Computed values

Within rev-vdW-DF2, CH3C(CH3)NH adsorbed on the Mo (321) facet is found to have a vibrational zero-point energy change accompanying adsorption of 0.01 eV, a Bader net charge Q_ads of -0.63 e, a work-function difference between the surface with and without the adsorbate, one adsorbate per 1.11 nm² of -0.34 eV and a highest harmonic vibrational frequency of the adsorbate of 3319 cm⁻¹.